Computed values

LAK + defect scattering theory gives a B interstitial paired with a vacant Ta site (B_{i}–Va_{Ta}) in tantalum disilicide (TaSi2) [P6222] (in a hole beside the vacant site) (remark: not checked against measurements) a residual resistivity in the dilute limit (averaged over directions) of 74.3 μΩ cm per at.%.